Calculated properties

Q: What does r2SCAN give for the (0001) facet of discandium carbide (Sc₂C) (space group No. 164)?
A: The surface energy per unit area is 0.97 J m⁻².

Task: estimate the r2SCAN (on a learned potential's structures, which DFT didn't relax again where its forces were small, with any size correction from that potential's own relaxations) result for Co₂Te₃O₈ (space group No. 15).
Answer: lowest energy barrier for long-range migration of interstitial Cu 0.854 eV

Q: What does HSE06 give for Nb₇Li₂₄SbO₃₂ (space group No. 160)?
A: The calculated electronic band gap E_g with SOC included is 5.66 eV, the ρ is 4.07 g cm⁻³ and the decomposition energy (negative if stable) is 2 meV per atom.

Task: estimate the r2SCAN+rVV10 result for SnBaK₂Te₄ (space group No. 121).
Answer: modulus of rigidity 6 GPa and tensile modulus 16 GPa